DFT results

Crystal  Symmetry  System  Theory  Remark  Result
wurtzite AlN  P63mc  Tc on Al's site, in its lowest form at each charge  r²SCAN  not checked against measurements  relaxation volume (charge state +1, electron reservoir at the VBM) 4.2 Å^3; V_rel (q = +1, E_F = CBM) 10.9 Å^3; sensitivity of the defect formation energy to biaxial tensile strain in the (001) plane, charge state +1, electron chemical potential at the VBM -50 meV/%; minimum ∂E_form/∂ε over orientations, uniaxial tension along [100] with lateral relaxation, charge state +1, Fermi level at E_v -23 meV/%; strain coefficient of the formation energy (tension positive) for uniaxial loading along [100] with free lateral relaxation, most positive over orientations, charge +1, Fermi level at E_V -7 meV/%
α-quartz SiO2  -  point defect As_O, most stable configuration of each charge state  r²SCAN  the spin is unsure; not checked against measurements  relaxation volume (charge state +1, electron reservoir at the VBM) 21.2 Å^3; V_rel (q = +1, E_F = CBM) 36.1 Å^3; sensitivity of the defect formation energy to biaxial tensile strain in the (001) plane, charge state +1, electron chemical potential at the VBM -75 meV/%; minimum ∂E_form/∂ε over orientations, uniaxial tension along [100] with lateral relaxation, charge state +1, Fermi level at E_v -107 meV/%; strain coefficient of the formation energy (tension positive) for uniaxial loading along [100] with free lateral relaxation, most positive over orientations, charge +1, Fermi level at E_V 19 meV/%
diamond cubic Si  No. 227  point defect Pt_Si, most stable configuration of each charge state  HSE  -  relaxation volume (charge state +2, electron reservoir at the VBM) -0.7 Å^3; V_rel (q = +2, E_F = CBM) -6.4 Å^3; sensitivity of the defect formation energy to biaxial tensile strain in the (001) plane, charge state +2, electron chemical potential at the VBM 6 meV/%; formation energy strain slope, uniaxial tension ∥ [110], q = +2, E_F − E_VBM = 0 3 meV/%
beta-Ga2O3  C2/m  interstitial C, in its lowest form at each charge  DD-r2SCAN  not checked against measurements  relaxation volume ΔV_rel of the 0 charge state 12.8 Å^3; strain derivative of the formation energy in charge state 0 under tensile biaxial strain in the (001) plane -194 meV/%; strain coefficient of the formation energy for uniaxial stress along [100], tension positive, charge state q = 0 -27 meV/%
c-In2O3  -  Va_O-Va_O complex, most stable configuration of each charge state  DD-r2SCAN  not checked against measurements  relaxation volume (charge state +2, electron reservoir at the VBM) 2.1 Å^3; V_rel (q = +2, E_F = CBM) 13.5 Å^3; minimum dE_f/dε over defect orientations for biaxial tensile strain in the (001) plane, q = +2, E_F at the VBM -37 meV/%; upper bound over defect orientations of the formation energy change per unit tensile biaxial strain in the (001) plane, charge +2, Fermi level at VBM -15 meV/%; minimum ∂E_form/∂ε over orientations, uniaxial tension along [110] with lateral relaxation, charge state +2, Fermi level at E_v -53 meV/%; strain coefficient of the formation energy (tension positive) for uniaxial loading along [110] with free lateral relaxation, most positive over orientations, charge +2, Fermi level at E_V 27 meV/%
RhAl  No. 221  O at a vacancy trap on the Rh sublattice, O coordination: 4 Al + 1 Rh  r²SCAN  rough, from a coarse k-mesh  defect relaxation volume -1.1 Å^3
wurtzite ZnO  -  F_O-Cu_Zn complex, most stable configuration of each charge state  HSE  not checked against measurements  relaxation volume (charge state +1, electron reservoir at the VBM) 5.8 Å^3; V_rel (q = +1, E_F = CBM) 8.4 Å^3; sensitivity of the defect formation energy to biaxial tensile strain in the (001) plane, charge state +1, electron chemical potential at the VBM -109 meV/%; minimum ∂E_form/∂ε over orientations, uniaxial tension along [100] with lateral relaxation, charge state +1, Fermi level at E_v -41 meV/%; strain coefficient of the formation energy (tension positive) for uniaxial loading along [100] with free lateral relaxation, most positive over orientations, charge +1, Fermi level at E_V -26 meV/%
hexagonal GaN  -  Va_Ga-Ge_Ga complex, most stable configuration of each charge state  HSE  not checked against measurements  relaxation volume ΔV_rel of the 0 charge state 1.6 Å^3; strain derivative of the formation energy in charge state 0 under tensile biaxial strain in the (001) plane -57 meV/%; lowest slope of formation energy vs. tensile strain among defect orientations, uniaxial stress along [100], charge 0 -34 meV/%; highest slope of formation energy vs. tensile strain among defect orientations, uniaxial stress along [100], charge 0 3 meV/%
zinc-blende GaAs  F-43m  Si on Ga's site next to a vacancy of Ga, in the lowest form on its migration path  GGA-PBEsol  the same calculation in r2SCAN missed its lab check  relaxation volume (charge state -2, electron reservoir at the VBM) -23.1 Å^3; V_rel (q = -2, E_F = CBM) -57.4 Å^3
Ag  Fm-3m  Ni on Ag's site next to a vacancy of Ag, in the lowest form on its migration path  GGA-PBEsol  a rival form or path lies close; this method missed its lab check  defect relaxation volume -11.6 Å^3
orthorhombic NiSi  No. 62  point defect Ga_Ni  RPBE  not checked against measurements  defect relaxation volume 8.2 Å^3; slope of the defect formation energy versus biaxial strain in the (001) plane (tensile positive) -143 meV/%; slope of defect formation energy vs. axial tensile strain, uniaxial stress in the [100] direction 2 meV/%
alpha-Al2O3  R-3c  vacancy of Al next to a vacancy of O, in its lowest form at each charge  HSE  not checked against measurements  relaxation volume ΔV_rel of the 0 charge state 4.1 Å^3
CaF2  Fm-3m  O on F's site next to a vacancy of F, in the lowest form on its migration path  GGA-PBEsol  not checked against measurements  relaxation volume ΔV_rel of the 0 charge state 1.1 Å^3
Al3Y  P63/mmc  interstitial Cl  r²SCAN  -  Ω_rel (supercell size: 288 sites) 23.8 Å^3; nearest defect atom–Al distance 2.29 angstrom
CsCl-type RuAl  -  point defect Sb_Al  GGA-PBEsol  not checked against measurements  defect relaxation volume 6.0 Å^3; slope of the defect formation energy versus biaxial strain in the (001) plane (tensile positive) -87 meV/%; slope of defect formation energy vs. axial tensile strain, uniaxial stress in the [100] direction -29 meV/%
InGaZnO4  No. 10  Va_O-Va_O complex, chemically ordered cations, lowest-energy relaxed structure in each charge state  HSE  not checked against measurements  relaxation volume ΔV_rel of the 0 charge state -10.6 Å^3; strain derivative of the formation energy in charge state 0 under tensile biaxial strain in the (001) plane 217 meV/%; strain coefficient of the formation energy for uniaxial stress along [100], tension positive, charge state q = 0 84 meV/%